We ran mBJ on W3MoSe4Te4 (Pmm2, No. 25) (biaxially strained by +3% in the (010) plane, cell otherwise fixed) and found that its computed smallest direct gap is 0.896 eV. When PtCu3 (Pm-3m, No. 221) is calculated with EAM (force field), the bulk modulus is 163 GPa. When SrHF (F-43m, No. 216) (+1.5% biaxial strain parallel to (001)) is calculated with GGA-PBE, the computed band gap is 4.52 eV. We ran DFT-LDA on Ba2TiTaO6 (P4/mmm, No. 123) and found that its formation energy is -3.42 eV/atom. When geikielite (MgTiO3) (R-3) is calculated with SevenNet-0 (machine-learned potential), the shear modulus (Hill average) is 74.98 GPa, the Young's modulus (Hill average) is 194.4 GPa, the elastic constant C11 is 285.4 GPa, the elastic constant C12 is 130.0 GPa, the elastic constant C13 is 90.86 GPa and the elastic constant C33 is 246.9 GPa. When Al2PAs (R3m, No. 160) is calculated with GGA-PBEsol, the lowest optical phonon at the zone centre (negative if imaginary) is 61.54 cm⁻¹, the mean electronic relative permittivity is 8.867, the long-wavelength refractive index (mean over directions) is 2.978 and the birefringence (extraordinary less ordinary index) is 0.000. In experiments on C (Fd-3m), the band gap is 5.48 eV (diamond, 298 K). We ran HSE on cubic diamond (C) and found that its computed band gap is 5.36 eV. When half-Heusler YNiBi (F-43m) is calculated with GGA-PBE, the Poisson's ratio (Hill average) is 0.246, the longitudinal speed of sound in a polycrystal is 4.091 km/s, the transverse speed of sound in a polycrystal is 2.374 km/s and the elastic Debye temperature is 276.6 K. When B2 NiMn (Pm-3m) is calculated with DFT-LDA, the magnetic moment is 2.08 μB/atom. When Hf2GaAl (Cmmm, No. 65) (-1% biaxial strain parallel to (010)) is calculated with DFT-LDA, the density of states within about 0.2 eV of the Fermi level is 0.688 states/eV per atom, the energy relative to the unstrained cell is 2.024 meV/atom and the mean in-plane stress, positive in tension is -1.954 GPa. We ran r²SCAN on WNbIrPt (Pmm2, No. 25) and found that its volume is 15.5 Å³/atom. We ran revTPSS on AgLiTa2S6 (Cmmm) (at 4.5 GPa) and found that its density of states within about 0.2 eV of the Fermi level is 0.193 states/eV per atom. When W3MoS2Te6 (Pm, No. 6) (4 GPa) is calculated with vdW-DF-cx, the density of states within about 0.4 eV of the Fermi level is 0.311 states/eV per atom. When A15 Cr3Si is calculated with SCAN, the density of states within about 0.2 eV of the Fermi level is 0.682 states/eV per atom. We ran PET-OMat-S (machine-learned potential) on Nb2TiWO8 (Cm) (at 6 GPa) and found that its volume is 13.2 Å³/atom. When MgZn3O4 (Amm2, No. 38) is calculated with GGA-PBEsol, the longest distance from O to its first shell of neighbours is 1.985 Å.